Simulation summary

Within r2SCAN on HSE06 geometries, the (Mg(Hf)–N(O)) defect complex in m-HfO2 (0 charge state, spin-1/2, at the O site with 3 Hf neighbors at an average distance of 2.08 Å, near-C1 symmetry) is found to have a net spin on all the Hf atoms of 0.00 electrons, a net spin on all the Mg atoms of 0.01 electrons, a net spin on all the N atoms of 0.70 electrons and a net spin on all the O atoms of 0.29 electrons.